Simulation summary

1. InTaO4(110) deposited on SiC(110) (F-43m): r2SCAN+rVV10 ideal work of separation 2.44 J/m^2, closest atomic contact across the interface 1.68 Å, interfacial dipole shift -0.792 eV
2. Fm-3m Ba2MgWO6(100) on Fm-3m CaS(100): r2SCAN+rVV10 ideal work of separation 1.56 J/m^2, closest atomic contact across the interface 2.46 Å, interfacial dipole shift -0.0218 eV
3. Im-3m Na(100) on I4/m Zr5Te4(110): r2SCAN+rVV10 ideal work of separation 0.543 J/m^2, closest atomic contact across the interface 3.03 Å, contact potential across the interface -0.913 eV
4. Ag(111) deposited on Ti5Si3(0001): r2SCAN+rVV10 ideal work of separation 2.44 J/m^2, closest atomic contact across the interface 2.56 Å, contact potential across the interface 1.71 eV
5. P63/mmc BN(0001) on P63/mmc WS2(0001): r2SCAN+rVV10 ideal work of separation 0.374 J/m^2, closest atomic contact across the interface 3.18 Å, interfacial dipole shift -0.171 eV
6. Bi2Te2S(0001) deposited on monoclinic BiVO4(010): r2SCAN+rVV10 ideal work of separation 0.309 J/m^2, closest atomic contact across the interface 3.16 Å, interfacial dipole shift -0.357 eV
7. Pbcm PbO(100) on P42/mnm SnO2(100), fit 2: r2SCAN+rVV10 ideal work of separation 0.357 J/m^2, closest atomic contact across the interface 3.04 Å, interfacial dipole shift -1.24 eV
8. Pnma NiSi(001) on Pm-3m Ni3Si(110), fit 4: r2SCAN+rVV10 ideal work of separation 4.54 J/m^2, closest atomic contact across the interface 2.21 Å, contact potential across the interface 0.140 eV
9. Cu2O(110) deposited on CsBr(110), coincidence cell 2: r2SCAN+rVV10 ideal work of separation 0.868 J/m^2, closest atomic contact across the interface 2.28 Å, interfacial dipole shift 1.24 eV
10. Ti6Ge5(010) deposited on Cu(100): r2SCAN+rVV10 ideal work of separation 2.91 J/m^2, closest atomic contact across the interface 2.44 Å, contact potential across the interface -0.611 eV
11. Mg2Sn(111) deposited on HfS2(0001): r2SCAN+rVV10 ideal work of separation 0.589 J/m^2, closest atomic contact across the interface 2.51 Å, interfacial dipole shift -1.73 eV
12. Al(110) deposited on Pb2ZrTiO6(110) [perovskite (100)]: r2SCAN+rVV10 (remark: this method failed a lab check: work of separation) ideal work of separation 1.41 J/m^2